First-principles data

formula & symmetry & functional & remark & E_f [eV/atom] \\
\hline
C14H14Cl2N2OZn & P-1, No. 2 & r2SCAN+D3(BJ) & - & -0.25 \\
Li2US3 & C2/m & hybrid DFT (HSE06) & doubtful: it includes the strain energy of another functional's geometry & -1.70 \\
Sb3Cl14Br & I4/m, No. 87 & r2SCAN+rVV10 & doubtful: it includes the strain energy of another functional's geometry & -0.79 \\
Cu2ZnMgN & P4/mmm, No. 123 & DFT (r2SCAN) & - & 0.30 \\
SnPb4Se2Te3 & I4mm, No. 107 & DFT (r2SCAN) & - & -0.51 \\
PdNb2Te4 & C2/m, No. 12 & PET-MAD-S 1.6 (machine-learned potential) & - & -0.52 \\
FeCuBr2I2 & P1, No. 1 & DFT-PBEsol & - & -0.45 \\
Pt5AgP & P4/mmm & DFT-PBEsol & - & -0.20 \\
CCl3F3Sn & C2/m, No. 12 & r2SCAN-L & doubtful: it includes the strain energy of another functional's geometry & -1.24 \\
V2Hf2C3 & C2/m, No. 12 & vdW-DF3-opt1 & doubtful: it includes the strain energy of another functional's geometry & -0.83 \\
PbNa2Br4 & C2/m, No. 12 & PET-MAD-S 1.6 (machine-learned potential) & - & -1.53 \\
ordered Ge1.25Si1.75C & Pm, No. 6 & optPBE-vdW & doubtful: it includes the strain energy of another functional's geometry & 0.34 \\